At the r²SCAN+rVV10 level, Cs2MnNp2Se6 in C2/m shows a size of the spin moment per manganese atom with spin-orbit interaction included of 4.46 μ_B and a size of the spin moment per neptunium atom with spin-orbit interaction included of 2.87 μ_B.

At the HSE06 level, trigonal At1 Ba1 Fe1 O6 in P312 shows a magnitude of the largest Fe magnetic moment within atomic spheres of 4.05 μ_B.

At the r²SCAN+rVV10 shifted to the HSE06 gap level, monoclinic Br6 Hg1 Rb2 Tl2 in C2/m shows a refractive index for 589 nm light polarised at an angle of 33° to the a-axis of 2.01, a refractive index n along [010] at λ = 589 nm of 2.10 and a n (λ = 589 nm, E at 54° to c) of 2.12.

According to r2SCAN, tetragonal Au3 Ga4 La2 Zn1 in P-4m2 has a N(EF) of 0.41 per eV per atom.

According to r2SCAN, D019 MgCd3 has an average QTAIM atomic volume of Mg of 7.2 Å^3 and an average QTAIM atomic volume of Cd of 25.6 Å^3.

According to r2SCAN, rhombohedral C1 O1 Zr6 in R32 has an E_form of -0.99 eV/atom.

At the r²SCAN+rVV10 level, C12H8Br2N2O2 in P21/c shows a nitrogen 2p occupation number per atom of 2.2, a band center ε_2p − E_VBM of occupied N states of -7.27 eV, a bromine 4p occupation number per atom of 5.0 and a band center ε_4p − E_VBM of occupied Br states of -2.94 eV.

At the r2SCAN level, hexagonal Ag3 Ba1 Cd2 in P6/mmm shows a CIELAB lightness L* of 86, a CIELAB red-green coordinate a* of 3, a b* (CIELAB color) of 5 and a chroma (C*ab) of 6.

According to r²SCAN+rVV10 shifted to the HSE06 gap, BaGa2SnSe6 in C2/c has a long-wavelength index of refraction of 2.61, a high-frequency dielectric constant ε∞ of 6.83, a real refractive index (589 nm) of 2.90, a birefringence in the long-wavelength limit of 0.234, a birefringence Δn at 589 nm of 0.397 and a direct-transition absorption onset at α = 1 × 10⁴ cm⁻¹ of 1.59 eV.

At the r2SCAN level, orthorhombic Cu10 La1 Mg1 in Pmmm shows a bare intraband plasma frequency ħω_p of 4.69 eV, a smallest eigenvalue of the unscreened plasma frequency tensor of 3.99 eV, a lowest-energy plasmon of 8.43 eV, a plasmonic quality factor −ε1/ε2 at 633 nm of 0.84, an opaque-surface solar absorptance α_sol of 29 % and a visible light transmittance of a 10 nm film of 33 %.

At the r2SCAN level, tetragonal Ac1 Ag2 Ge2 in I4/mmm shows a CIELAB lightness L* of 72, a CIELAB red-green coordinate a* of 0.00, a b* (CIELAB color) of -1 and a chroma (C*ab) of 1.

According to r2SCAN, MnNi4Ga in C2/m has an average Bader charge of Mn of 0.65 e, an average Bader charge of Ni of -0.23 e and an average Bader charge of Ga of 0.28 e.

At the r2SCAN level, orthorhombic Ga4 Sc2 Zn3 in Cmce shows an ε2^inter(3 eV) of 18 and an ε2^inter(5 eV) of 8.7.

According to r²SCAN+U, huntite-type YCr3(BO3)4 has a Curie temperature (Tc) of 21 K, a mean-field transition temperature TMF of 25 K, an asymptotic Curie temperature of 25 K, an energy width of the spin-wave spectrum of 7.5 meV, a Dsw of 18 meV Å² and a micromagnetic exchange constant of 0.34 pJ/m.

According to r²SCAN+rVV10, monoclinic C14H10Br2Cu2N4 in P2_1/c has an average QTAIM atomic volume of Cu of 13.8 Å^3, an average QTAIM atomic volume of C of 10.5 Å^3, an average QTAIM atomic volume of N of 11.9 Å^3, an average QTAIM atomic volume of H of 6.5 Å^3 and an average QTAIM atomic volume of Br of 37.5 Å^3.

According to r2SCAN, cubic As4 Si3 in P-43m has a bulk elastic modulus of 66 GPa.

According to r²SCAN shifted to the HSE06 gap, monoclinic Ca2 Na2 O6 W1 in C2/m has a direct-transition absorption onset at α = 1 × 10⁴ cm⁻¹ of 5.20 eV, a calculated absorption edge offset above Eg of 0.20 eV, a direct-transition absorption onset at α = 10 × 10⁴ cm⁻¹ of 5.47 eV, a direct-transition absorption coefficient α(589 nm) of 0.00 per μm and a theoretical maximum power conversion efficiency of a 0.5 μm thick solar cell from direct absorption of 0.0 %.

According to r2SCAN, tetragonal Nb5 O8 Ra1 in P4/m has a shortest Nb–O bond length of 2.07 Å and a shortest Ra–O bond length of 2.93 Å.

At the r2SCAN level, SrCaRuO4 in I4mm shows a magnitude of the Ca quadrupole coupling constant of 2.59 MHz, a highest nuclear quadrupole resonance frequency of calcium of 0.554 MHz, a Vzz(Ru) of -1.99 ×10²¹ V/m², an electric field gradient asymmetry η at the ruthenium nucleus of 0.00, a magnitude of the Ru quadrupole coupling constant of 22.1 MHz and a highest nuclear quadrupole resonance frequency of ruthenium of 6.63 MHz.

According to r²SCAN+rVV10, triclinic Ag2 Br8 Rb1 Re1 in P-1 has a N(EF) with SOC of 0.26 per eV per atom.

According to r2SCAN, tetragonal As4 Ca2 Co3 in P-4m2 has a bulk elastic modulus of 90 GPa.

According to r²SCAN+U, monoclinic N6 O24 Ti17 in C2 has a shear elastic modulus of 80.1 GPa, a Young's modulus of 209 GPa, a Poisson ratio of 0.31, a ρ of 3.89 g/cc, a bulk modulus of 177 GPa and a Ranganathan–Ostoja-Starzewski anisotropy index of 0.32.

According to r2SCAN, tetragonal Ag1 Al3 Mn2 in P4/mmm has a magnetization M of 0.00 μB per atom.

At the r²SCAN+rVV10 level, CsRb2Cl3 in P-3m1 shows a volume per atom of 37.1 Å^3/atom.

At the r2SCAN level, Y2W2C3 in C2/m shows a bulk elastic modulus of 178 GPa.

According to r²SCAN+rVV10, triclinic C30H18CuN2O8Re2S10 in P-1 has a sulfur 3p occupation number per atom of 3.7 and a band center ε_3p − E_VBM of occupied S states of -5.12 eV.

According to r2SCAN, tetragonal Au1 La1 N1 in P4/nmm has an average QTAIM atomic volume of La of 18.9 Å^3, an average QTAIM atomic volume of Au of 22.2 Å^3 and an average QTAIM atomic volume of N of 14.1 Å^3.

At the HSE06 level, monoclinic Ac1 La2 Te6 Tl3 in C2/m shows a calculated Eg (direct) of 2.28 eV, a bandgap calculated with spin–orbit coupling (SOC) of 1.34 eV and a calculated min. direct gap (incl. SOC) of 1.98 eV.

At the r2SCAN level, rhombohedral Ga1 Ir1 Sr1 Zn1 in R3m shows an ε2^inter(3 eV) of 6.1 and an ε2^inter(5 eV) of 5.1.

At the r2SCAN level, FePt5Sb in P4/mmm shows a shortest Pt–Sb bond length of 2.71 Å, a shortest Fe–Pt bond length of 2.74 Å and a minimum Pt–Pt interatomic distance of 2.74 Å.

At the r²SCAN+rVV10 level, C11H16ClN5O2 in Cc shows an E_form of -0.19 eV/atom.

According to r²SCAN+rVV10, hexagonal Au1 Fr3 Po1 in P6_3/m has a spectral width of the hyperbolic regime of 0.86 eV and a mean interband ε″ (800–2500 nm) of 1.2.